{"formula": "α-quartz SiO2(0001) with 9.7 geminal silanols per nm²", "case": "etch step (*O)2SiCl2 + HCl(g) + H2O(g) → (*O)SiCl3 + *OH + H2O(g) (HCl breaking the Si-O back bond, with H2O as the proton's relay), 1.44 nm² cell", "xc": "HSE06-D3(BJ)//r²SCAN+rVV10 with a CCSD(T) cluster correction", "remark": "r2SCAN+rVV10 missed its lab check on barriers; a lower path may exist", "TS energy relative to isolated reactants [eV]": 1.48, "transition-state energy relative to the adsorbed products [eV]": 1.32}
{"formula": "Ru(CO)4(ads) → Ru(CO)3(ads) + CO(ads) on O-covered Ru(0001), initial O coverage 5.9 atoms nm⁻²", "case": "1.02 nm² cell", "xc": "RPBE//rev-vdW-DF2", "remark": "the layer rearranges into a higher form than its reference, and a lower one may exist; the clean surface's value is doubtful", "difference in gas-referenced transition-state energy between the covered and clean surfaces (covered − clean) [eV]": 1.17}
{"formula": "amorphous Ga2O3", "case": "O atom (bonded to 3 Ga at 1.89 to 1.94 Å), defect-free, quenched sample 6", "xc": "LAK on r²SCAN geometries", "remark": "such values missed their lab check; a learned potential made the glass", "¹⁷O quadrupole coupling C_Q (eQV_zz/h) [MHz]": 5.51}
{"formula": "gas-phase insertion pathway from SiH(CH3)3 + SiHCl to CH3SiH(CH3)SiHClCH3", "xc": "r²SCAN-D4//ωB97X-D3(BJ)", "298 K reaction enthalpy [kJ mol⁻¹]": -209.4}